According to r²SCAN, monoclinic RbPbBiFe2S6 in C2/m, no. 12 has a formation energy from the elements of -0.66 eV per atom.